Simulation summary

## monoclinic ThTeSe2 (#11)
vdW-DF-cx results
atomic volume: 29.8 Å^3/atom

## monoclinic ScHf2Ir2PtSnBiTe (#8)
r²SCAN results
atomic volume: 21.5 Å^3/atom